Crystal & Space group & Method & Result \\
\hline
Ca$_4$NPTe & #63 & DFT-PBEsol & harmonic mean of the directional hole effective masses 0.301 mₑ; G$_{VRH}$ 36.16 GPa; aggregate Young's modulus Y (VRH) 89.31 GPa; isotropic Poisson ratio (VRH) 0.235; aggregate compressional wave velocity V$_P$ 5.568 km s⁻¹ \\
Al$_4$BSb$_5$ & #160 & SevenNet-0 (machine-learned potential) & B$_0$ 51 GPa \\